## MgHf3As4 (No. 221)
DFT (PBEsol) results
bulk modulus: 117 GPa

## MgLa2 (No. 63), +0.5% biaxial strain in the (001) plane
SevenNet-l3i5 (machine-learned potential) results
remark: without LO-TO splitting
highest optical phonon frequency at Γ: 170 cm-1

## RbLiBr2 (No. 166)
DFT (r2SCAN) results
remark: without LO-TO splitting
highest optical phonon frequency at Γ: 245 cm-1

## magnesium hexafluorostannate (No. 149)
r²SCAN+D3(BJ) results
lowest zone-center optical phonon frequency (negative if imaginary): 133.8 cm-1
direction-averaged optical dielectric constant: 2.120
directionally averaged long-wavelength refractive index: 1.456
optical anisotropy Δn (ne − no): 0.007

## Cs5AuBr4 (No. 139)
hybrid DFT (HSE06) results
computed E_gap: 3.28 eV

## TaNiCo3Cu (No. 160)
DFT (PBEsol) results
total magnetic moment per atom: 0.48 μB/atom

## aluminium monoselenide (No. 58)
hybrid DFT (HSE06) results
computed E_gap: 2.31 eV

## Hf6CNO (No. 149)
DFT (r2SCAN) results
average DOS within approximately ±0.4 eV of the Fermi level: 0.636 states/eV per atom
ω_max(Γ) of the simulation cell: 601.8 cm-1
enthalpy of mixing ΔH_mix from the P-31m end members Hf6N2O and Hf6C2O: -1.621 meV per atom

## Mg2ZrPt3 (P4/mmm)
DFT (PBEsol) results
second-order elastic constant C11: 158.3 GPa
second-order elastic constant C12: 116.8 GPa
second-order elastic constant C13: 125.2 GPa
second-order elastic constant C33: 184.7 GPa
second-order elastic constant C44: 92.88 GPa
direction-averaged ωp: 5.321 eV

## Ga4SnSb2Te (No. 121)
DFT (r2SCAN) results
remark: without LO-TO splitting
highest optical phonon frequency at Γ: 238 cm-1

## AtI3 (No. 36)
rev-vdW-DF2 results
remark: without LO-TO splitting
highest optical phonon frequency at Γ: 131 cm-1

## Ba3Zr2SnO9 (No. 164)
HSE06+BSE results
EB of the lowest-lying direct exciton: 0.682 eV
lowest bright exciton energy: 5.110 eV
n_BSE(589 nm): 2.202